Within PET-MAD-S 1.6 (machine-learned potential), Pb substituting for Ga in LaCu2Ga3 [P6/mmm] (1 in every 18 substituted) is found to have a substitutional energy of 1.13 eV.
Within r2SCAN meta-GGA, Ga substituting for Zn in ZnInPS [R3m] (1 in every 7 substituted) is found to have a substitutional energy of 1.29 eV.
Within r2SCAN+rVV10, As substituting for Si in wurtz-stannite Cu2HgSiS4 (1 in every 4 substituted) (remark: doubtful: it includes the strain energy of another functional's geometry) is found to have a substitutional energy of 2.76 eV.
Within SevenNet-l3i5 (machine-learned potential), Pb substituting for Cu in CaCu2O3 [Pmmn] (1 in every 16 substituted) is found to have a substitutional energy of -0.02 eV.
Within DFT (PBEsol), Ge substituting for Al in InGaAlSb3 [Amm2] (1 in every 4 substituted) is found to have a substitutional energy of 0.20 eV.
Ga substituting for Fe (15-fold site) in Fe5Si3 [P63/mcm] (1 in every 20 substituted) was studied in SCAN+rVV10 (remark: doubtful: it includes the strain energy of another functional's geometry), where its substitutional energy equals 0.96 eV.
Within AM05, Pt substituting for Co in SrCoRuGe2 [I-4m2] (1 in every 5 substituted) (remark: doubtful: it includes the strain energy of another functional's geometry) is found to have a substitutional energy of -1.19 eV.
Within optB88-vdW, Cl substituting for Se (site 1 of 3) in TaW3S2Se6 [Pmm2] (1 in 12) (remark: doubtful: it includes the strain energy of another functional's geometry) is found to have a substitutional energy of 0.12 eV.
Within BEEF-vdW, Hf substituting for Cu in SrCuO2 [Cmcm] (1 in every 8 substituted) (remark: doubtful: it includes the strain energy of another functional's geometry) is found to have a substitutional energy of -5.48 eV.
Within SCAN+rVV10, Ta substituting for Y (12-fold site) in Y4RuIr [C2/c] (1 in every 16 substituted) (remark: doubtful: it includes the strain energy of another functional's geometry) is found to have a substitutional energy of 1.21 eV.
Se substituting for P in Rh4SiP [R-3m] (1 in every 4 substituted) was studied in MACE-MPA-0 (machine-learned potential), where its substitutional energy equals 2.23 eV.
Within r2SCAN meta-GGA, In substituting for Sb (8-fold site) in UAuSb2 [P4/nmm] (1 in 16) (remark: doubtful: it includes the strain energy of another functional's geometry) is found to have a substitutional energy of -0.06 eV.
As substituting for Si (site 2 of 2) in ordered Pt2Ge0.2Si0.8 [P-1] (1 in every 8 substituted) was studied in r2SCAN meta-GGA, where its substitutional energy equals 1.74 eV.
Within r2SCAN meta-GGA, Al substituting for Cd in ordered Cd0.5Zn0.5O [Cmmm] (1 in every 8 substituted) is found to have a substitutional energy of -4.36 eV.
Sb substituting for Te in CsRbHgTe [F-43m] (1 in every 8 substituted) was studied in DFT (PBEsol), where its substitutional energy equals 2.31 eV.
I substituting for Se in ordered Cd0.25Hg0.75Se [I-42m] (1 in every 16 substituted) was studied in SCAN+rVV10 (remark: doubtful: it includes the strain energy of another functional's geometry), where its substitutional energy equals 0.03 eV.
Within optPBE-vdW, Se substituting for P (site 1 of 6) in Ga7P6As [Cm] (1 in 12) is found to have a substitutional energy of 0.65 eV.
Pd substituting for Ir in RuIr2Si2 [P-3m1] (1 in every 12 substituted) was studied in BEEF-vdW (remark: doubtful: it includes the strain energy of another functional's geometry), where its substitutional energy equals 0.01 eV.
Within DFT (PBEsol), In substituting for Ti in TiSnS2Se2 [Imm2] (1 in every 6 substituted) is found to have a substitutional energy of 2.71 eV.
Within optB88-vdW, Al substituting for Ge in CaYPd5Ge2 [P4/mmm] (1 in every 8 substituted) (remark: doubtful: it includes the strain energy of another functional's geometry) is found to have a substitutional energy of -0.55 eV.
Within PET-OMat-S (machine-learned potential), Ag substituting for Au in MgScPtAu [F-43m] (1 in every 16 substituted) is found to have a substitutional energy of 0.76 eV.
Within r2SCAN+rVV10, Al substituting for Fe in MnFePt4Ga2 [P4/mmm] (1 in every 4 substituted) (remark: doubtful: it includes the strain energy of another functional's geometry) is found to have a substitutional energy of -1.52 eV.
Zn substituting for Cd in ilmenite-type CdSnO3 (1 in every 8 substituted) was studied in r2SCAN meta-GGA, where its substitutional energy equals -0.16 eV.
Li substituting for Al in TaCo2Al [Fm-3m] (1 in 8) was studied in r2SCAN meta-GGA, where its substitutional energy equals 2.24 eV.
Within HSE06 hybrid DFT, Hf substituting for Ta in TaW2Mo [P4/mmm] (1 in every 8 substituted) is found to have a substitutional energy of 0.73 eV.
Co substituting for Be in zinc-blende BeSe [F-43m] (1 in 16) was studied in HSE06 hybrid DFT, where its substitutional energy equals 0.54 eV.
Pb substituting for Ge in SrRh2SiGe [I4mm] (1 in every 5 substituted) was studied in HSE06 hybrid DFT, where its substitutional energy equals 1.31 eV.
Ag substituting for Fe (next to 8 Fe) in D03 Fe3Ge (1 in every 24 substituted) was studied in r2SCAN meta-GGA (remark: doubtful: it includes the strain energy of another functional's geometry), where its substitutional energy equals 1.98 eV.
Within DFT (PBEsol), In substituting for P (site 2 of 5) in BeP2 [C2/c] (1 in every 32 substituted) is found to have a substitutional energy of 2.33 eV.
Al substituting for In (site 1 of 2) in ScIn4GaN6 [P3] (1 in every 12 substituted) was studied in DFT-LDA (remark: doubtful: it includes the strain energy of another functional's geometry), where its substitutional energy equals -3.01 eV.
As substituting for S (site 2 of 5) in ordered PbS0.625Se0.375 [Pm] (1 in every 10 substituted) was studied in r2SCAN meta-GGA (remark: doubtful), where its substitutional energy equals 1.77 eV.
F substituting for O in Ba2SrRuO6 [R-3] (1 in every 18 substituted) was studied in HSE06 hybrid DFT (remark: not the ground state; doubtful: the cell isn't fully relaxed), where its substitutional energy equals -3.28 eV.